{"formula": "Mn5Mo2", "sg": "I4/mmm, No. 139", "xc": "r2SCAN+SOC", "remark": "doubtful", "net spin moment [Bohr magnetons per atom]": 2.20}